First-principles data

| crystal | space group | case | method | result | lab value |
|---|---|---|---|---|---|
| GeSi3O8 | Immm, #71 | +2.25% isotropic strain within the (001) plane | HSE06@PBE | calculated E_gap 5.35 eV | - |
| Y6ScAlN8 | P2/m, #10 | ε_[100] = +0.5%, uniaxial | DFT (PBEsol) | ΔE vs. the undeformed cell 0.250 meV/atom; tension-positive uniaxial stress 1.307 GPa | - |
| Co4MgGe | P-6m2, #187 | - | PW91 | formation energy from the elements 0.10 eV atom⁻¹ | - |
| InAlO3 | R3c, #161 | - | LAK | effective mass of electrons 0.31 m0 | - |
| MoSn2 | I4/mmm, #139 | - | DFT (PBEsol) | Debye temperature from elastic constants 390.2 K | - |
| MoHfCN | P4/mmm, #123 | - | SevenNet-l3i5 (machine-learned potential) | bulk elastic modulus 280 GPa | - |
| B2 MgAg | Pm-3m, #221 | - | LAK | density of states N(E) averaged over approximately EF ± 0.2 eV 0.277 states/eV per atom; ⟨vF⟩ 13.21 10⁵ m/s | - |
| hexagonal InGaO3 | P63/mmc, #194 | (11-20) plane strained biaxially by -4.5%, remaining dimensions unchanged | DFT-LDA | calculated Eg (direct) 2.792 eV | unstrained InGaO3 (β-Ga2O3 type, C2/m): band gap 3.3 eV (approximate) |